Simulation summary

Compound, Symmetry, System, Functional, Remark, Formation enthalpy [eV per atom]
rhombohedral Pt3TeSe3S2, #146, -, DFT (PBEsol), -, -0.39
cubic AuLi3, #225, -, DFT (PBEsol), doubtful: it includes the strain energy of another functional's geometry, -0.36
hexagonal ZnPbSi, #194, -, LAK, doubtful: it includes the strain energy of another functional's geometry, 0.73
TlAuP2, R3m, -, MACE-MPA-0 (machine-learned potential), -, 0.25
tetragonal Re2CuGa, #123, -, PET-OMat-S (machine-learned potential), -, 0.45
beta-tritin tetranitride, #176, -, r2SCAN meta-GGA, doubtful: it includes the strain energy of another functional's geometry, 0.21
trigonal Cu2AsBr, #156, -, DFT (PBEsol), -, -0.01
orthorhombic ordered Zr1.5Hf1.5N4, #44, -, r2SCAN meta-GGA, doubtful: it includes the strain energy of another functional's geometry, -1.81
Al3As2Sb, P3m1, -, vdW-DF-cx, -, -0.35
orthorhombic InGaAlSb3, #25, -, DFT (PBEsol), -, -0.09
tetragonal Fe2IrAl, #123, -, DFT (PBEsol), -, -0.17
orthorhombic ordered GaP0.8As0.2, #44, -, DFT (PBE), -, -0.40
monoclinic Ca2ZnGe3H2, #6, -, DFT (PBEsol), doubtful: it includes the strain energy of another functional's geometry, -0.40
rhombohedral Li4Y3GaSe8, #160, -, DFT (PBEsol), doubtful: it includes the strain energy of another functional's geometry, -1.21
Mg4ZnO5, R-3m, -, SevenNet-0 (machine-learned potential), -, -2.45
hexagonal yttrium orthoscandate (YScO3), #194, -, MS2, doubtful: it includes the strain energy of another functional's geometry, -3.73
rhombohedral ordered PbHf0.5Ti0.5O3, #160, -, revPBE, doubtful: it includes the strain energy of another functional's geometry, -2.25
trigonal TaWCrC, #156, -, DFT (PBE), -, 0.02
monoclinic ZnSiSe3, #8, -, r²SCAN+rVV10, doubtful: it includes the strain energy of another functional's geometry, -0.46
orthorhombic Ca2AgIn, #38, -, PET-MAD-S 1.6 (machine-learned potential), -, -0.41
rhombohedral NbW, #166, -, WC, doubtful: it includes the strain energy of another functional's geometry, 0.42
orthorhombic NbWGeSi3, #38, -, PET-OMAD-S (machine-learned potential), -, -0.42
monoclinic ordered HfSe1.25Te0.75, #8, "ordered, space group Cm, 46% unlike pairs", r2SCAN meta-GGA, doubtful: it includes the strain energy of another functional's geometry, -1.32
Eu6Hf3Zr2S16, I4/mmm, -, PBE+U, -, -1.99
orthorhombic InCu3O2, #51, -, WC, doubtful: it includes the strain energy of another functional's geometry, -0.38
hexagonal Ru5Rh, #187, -, PET-OMat-S (machine-learned potential), -, 0.00
monoclinic ordered GaAs0.625Sb0.375, #8, -, DFT (PBE), -, -0.26
rhombohedral ordered Hg0.8Zn0.2Se0.2Te0.8, #160, -, DFT (PBEsol), -, -0.17
tetragonal Tl3BrI2, #123, -, DFT (PBEsol), -, -0.77
rhombohedral GeSi6C7, #160, -, r2SCAN meta-GGA, doubtful: it includes the strain energy of another functional's geometry, -0.25
trigonal Mo3CoPt2Si3, #156, -, PET-OMat-S (machine-learned potential), -, -0.14
trigonal Au2In2Bi, #156, -, DFT (PBEsol), -, -0.04